## cubic AlRh in Pm-3m, one B atom captured by the Al monovacancy
r2SCAN+rVV10 on rescaled r2SCAN geometries results
remark: not checked against measurements
common logarithm of the vacancy content per matrix atom that puts half of the B in B–vacancy complexes at 100 °C: -42.1
common logarithm of the vacancy content per matrix atom that puts half of the B in B–vacancy complexes at 400 °C: -23.9
common logarithm of the vacancy content per matrix atom that puts half of the B in B–vacancy complexes at 800 °C: -15.5

## Mo((CH3)3CN)(N(CH3)2)2 adsorbed on Mo(110)
rev-vdW-DF2 results
remark: this method missed its lab check
formation energy (reference phases: Mo(s), CH4(g), NH3(g), H2(g)): 3.47 eV

## β-Ga2O3 (C2/m) containing Sc_Ga defects at 6.3×10²⁰ cm⁻³ (1.67% of all Ga sites), uncharged dopants in a regular array, each next to 6 oxygen atoms, r2SCAN lattice as before doping, SOC ignored
TASK on r2SCAN geometries results
remark: not checked against measurements
doping-induced valence band edge shift (aligned at the host cores): -0.008 eV
remaining spectral weight at the top of the valence band: 99 %
percentage contribution of scandium to the valence band maximum (VBM): 0.1 %
ΔE_CBM (doped minus undoped, host cores aligned): 0.057 eV
unfolded spectral weight of the conduction band minimum: 98 %
percentage contribution of scandium to the conduction band minimum (CBM): 0.2 %

## single Ru adatom on the Cu_0.75Mo_0.25 top layer of Cu(111)
r2SCAN+rVV10 results
remark: this method missed its lab check on metal adatoms; the adatom is metastable, as it's lower once it enters or rearranges the surface; the added element's arrangement is assumed
adsorption energy referenced to the isolated gas-phase atom (negative if bound): -4.970 eV

## glassy AlN, one Ar atom, bottleneck of one cell, ring atoms: 6 Al and 6 N, center to nearest atom of unperturbed glass: 1.91 Å, shortest contact: 2.25 Å for Ar–Al
PBE0-D3(BJ) on r2SCAN+rVV10 geometries results
remark: not checked against measurements; a learned potential made the glass; bonds of the glass change; a lower path may be missing
activation energy for permeation, from the gas phase to the top of the easiest path through the glass: 6.85 eV

## the reaction Al(C2H5)Cl* → Al(C2H5)* + Cl* on RuAl(100)
non-spin-polarized r2SCAN+rVV10//rev-vdW-DF2 results
remark: the same calculation in rev-vdW-DF2 missed its lab check; these minima needn't be the lowest
E_TS − E_min, with min the local minimum just before the transition state: 0.730 eV
reverse barrier height measured from the first local minimum past the saddle point: 0.076 eV

## gaseous RhFCl, name: chlorofluororhodium
r2SCAN-D4//ωB97X-D3(BJ) results
remark: not checked against measurements
vertical IE: 10.03 eV
EA_v: 2.78 eV
AEA: 2.90 eV
anion VDE: 3.04 eV

## adsorbate-free Si(001)-(2×1) strained biaxially by +3.0% in the surface plane, reaction SiH2Cl2(g) → SiH2Cl* + Cl* (dissociative adsorption; the two halves go to facing atoms of two dimer rows) at whichever two nearby dimer atoms give the lowest path (bare Si and bare Si), 2.51 nm² supercell
r2SCAN+rVV10 results
remark: this method missed its lab check on barriers; a bare dimer is flat rather than buckled in some state; a barrierless path may exist; on this stretched face a flat dimer may be lower
E_TS − E(separated reactants): -0.44 eV
backward barrier from an intermediate: 1.86 eV

## gas-phase reaction Al(N(CH3)2)2Cp → Al(N(CH3)2)2 + Cp
a collision-limit estimate on PBE0-D3(BJ) with Lindemann falloff results
remark: not checked against measurements
log₁₀ k_ub (s⁻¹), upper bound at T = 300 °C and p(N2) = 100 Pa: -8.1

## zinc-blende ZnS(110), with one H2S for each top Zn, a third of them split into SH and H, etch step *Zn + *SH + HBr(g) → *Zn-Br + H2S(g) (HBr turning SH into H2S), 1.22 nm² supercell
HSE06-D3(BJ)//r2SCAN+rVV10 results
remark: not checked against measurements; a barrierless path may exist; the product is barely a minimum; the reference surface relaxed to a lower form; the saddle covers only part of the step
reverse barrier from the adsorbed products: 0.00 eV

## adsorbed layer of ethylbenzene (PhEt) molecules on the (10-15) face of Ru, 1.35 nm² cell, PhEt: ethylbenzene
RPBE//rev-vdW-DF2 results
remark: not checked against measurements; a forced packing, past saturation
integral adsorption energy per adsorbate at 4.4 nm⁻² (negative if bound): 1.74 eV

## amorphous In-Ga-O with In:Ga = 3:1, In atom (bonded to 5 O; 3.20 Å from the defect) at an O vacancy holding one H (charge +1; as H on metal; the missing O was bonded to 4 In; nearest metals In at 2.0 Å, In at 2.4 Å, In at 2.5 Å, In at 2.6 Å and In at 3.2 Å)
LAK on r2SCAN geometries results
remark: such values missed their lab check, which had only other elements; a learned potential made the glass
¹¹⁵In quadrupolar coupling constant C_Q: 186 MHz

## amorphous In-Ga-Zn oxide (In:Ga:Zn = 10:1:1), In atom (bonded to 6 O; to 5 O without the defect; 3.64 Å from the defect) at an O vacancy holding two H (charge 0; as two H on metals; the missing O was bonded to 3 In and 1 Zn; nearest metals In at 2.1 Å, In at 2.2 Å, Zn at 2.3 Å, In at 3.1 Å and In at 3.2 Å)
LAK on r2SCAN geometries results
remark: such values missed their lab check, which had only other elements; a learned potential made the glass
¹¹⁵In quadrupolar coupling constant C_Q: 245 MHz

## gaseous Hf(MeCp)2⁻, quartet, anion of: bis(methylcyclopentadienyl)hafnium
PBE0-D3(BJ)//ωB97X-D3(BJ) results
remark: more diffuse functions might bind the anion more
ΔE_elec (doublet − quartet): 0.21 eV

## a-InGaZnO4 (cooling rate 270 K/ps), Zn atom (bonded to 4 O; 3.81 Å from the defect) at an O vacancy (charge +2; the missing O was bonded to 2 In and 1 Zn; nearest metals Zn at 2.0 Å, In at 2.5 Å, In at 2.6 Å, Zn at 2.8 Å and Zn at 3.0 Å)
HSE06 on r2SCAN geometries results
remark: such values missed their lab check; a learned potential made the glass; includes a lasting rearrangement of the glass
⁶⁷Zn NQCC (C_Q): 30.1 MHz

## substitutional F at the O site in a-InGaZnO with In:Ga:Zn = 2:3:1, charge -1, as a fluoride ion, with two electrons trapped near it, with F bonded to Ga at 1.87 Å, In at 2.10 Å
r2SCAN results
remark: a learned potential made the glass; in a larger cell the conduction band may take its electrons
highest harmonic LVM wavenumber of the defect in a rigid host: 494 cm-1
net Bader charge of that fluorine atom: -0.78 e

## 6-cation-layer rutile (P42/mnm) TiO2(101) slab in vacuum, after in-plane lattice relaxation, areas referred to the as-cut slab, bare surfaces
one-shot HSE06 on r2SCAN+rVV10 orbitals and geometries results
remark: not checked against measurements; the k-mesh can miss a band edge
ionisation energy (mean of both faces): 7.68 eV

## rhombohedral Ag3BO3 in R32, relaxed using the r2SCAN functional
r2SCAN with spin–orbit coupling + Boltzmann transport with a constant mean free path results
remark: the same calculation in r2SCAN missed its lab check; the lattice has imaginary phonons at 295 K in one or more functionals
single-band carrier concentration at 295 K from the absolute value of the mean R_H: 0.383 ×10²² cm⁻³
μ_H/λ at 295 K (mean free path λ in nm): 1.31 cm² V⁻¹ s⁻¹

## monoclinic ZrO2, Cl–O defect pair (Cl_O–O_i), net charge -1, at the O lattice position having 3 Zr atoms 2.05 to 2.16 Å away
r2SCAN results
net atomic charge from Bader analysis for one O atom 2.9 Å from the center of the defect: -1.29 e
Bader charge of one O atom 3.1 Å from the defect center (lower value of the 2 types at that distance): -1.35 e
Bader charge of one O atom 3.1 Å from the defect center (higher value of the 2 types at that distance): -1.29 e
Bader charge of one O atom 3.2 Å from the defect center (lower value of the 2 types at that distance): -1.35 e
Bader charge of one O atom 3.2 Å from the defect center (higher value of the 2 types at that distance): -1.27 e
net atomic charge from Bader analysis for one O atom 3.3 Å from the center of the defect: -1.29 e

## the gas-phase dissociation Si(OMe)2 → Si(OMe) + OCH3
CCSD(T)//ωB97X-D3(BJ) results
remark: not checked against measurements
ΔE_diss(0 K): 4.83 eV

## an isolated pair of neutral Sr and Ba atoms, lowest electronic state found, spin-unrestricted
scalar-relativistic r2SCAN results
net unpaired electron count at an internuclear distance of 1.8 Å: 2
net unpaired electron count at an internuclear distance of 2 Å: 2
net unpaired electron count at an internuclear distance of 2.2 Å: 2
net unpaired electron count at an internuclear distance of 2.4 Å: 2

## BO adsorbed on Al/Ni-terminated NiAl(110)
rev-vdW-DF2 results
remark: this method missed its lab check
formation energy E_f with respect to gaseous BH3, H2O and H2: -1.85 eV

## B2 ScPt in Pm-3m, r2SCAN structure
HSE06 + Boltzmann transport with a constant mean free path results
remark: not checked against measurements; the lattice has imaginary phonons at 295 K in one or more functionals
orbital contribution to the transverse MR ratio (3-axis avg., B·λ = 100 T·nm): 0.78 %
orbital contribution to the transverse MR ratio (3-axis avg., B·λ = 1000 T·nm): 17 %
orbital contribution to the longitudinal magnetoresistance at Bλ = 100 T nm, averaged over x, y and z: 0.33 %
orbital contribution to the longitudinal magnetoresistance at Bλ = 1000 T nm, averaged over x, y and z: 7.4 %

## gas-phase reaction Ru(thd)2(CO)2 + NH3 → Ru(NH2)(thd)(CO)2 + Hthd, thd: 2,2,6,6-tetramethyl-3,5-heptanedionato
transition-state theory on PBE0-D3(BJ) results
remark: not checked against measurements; the barrier from the reactants' complex may be much higher
log10 k_eff (s⁻¹) per molecule at 100 Pa co-reactant pressure and 200 °C: -12.9
log10 k_eff (s⁻¹) per molecule at 100 Pa co-reactant pressure and 300 °C: -10.3
log10 k_eff (s⁻¹) per molecule at 100 Pa co-reactant pressure and 400 °C: -8.4